Computed values

alpha-PbMgNa2 (10-10) surface, 4.5 Å slab
functional: DFT (PBE)
IP: 2.7 eV